1. interstitial oxygen near the interface between amorphous HfO2 and the underlying amorphous In2O3, at a depth of 6.8 Å in amorphous In2O3 from interface 1, bonded to 1 In + 2 O for q = +2 and to 4 In for q = -2: HSE (remark: one site in one model; the glass itself may hold the carrier; the defect moves or rebonds away from this site; its depth differs with its charge; this method missed its lab check) E_t − E_v (+2/0), a-In2O3 1.50 eV, energy from the +2/0 transition level up to the amorphous In2O3 CBM 0.54 eV, E_t − E_v (+2/0), a-HfO2 1.73 eV, energy from the +2/0 transition level up to the amorphous HfO2 CBM 3.82 eV